BiMnSe3 (C2/m) was studied in hybrid DFT (HSE06), where its magnetization M equals 0.0 Bohr magnetons per atom.

SrFeO2 (P4/mmm) (lattice parameters set to CaFeO2 values) was studied in DFT (r2SCAN), where its magnetization M equals 0.9 Bohr magnetons per atom.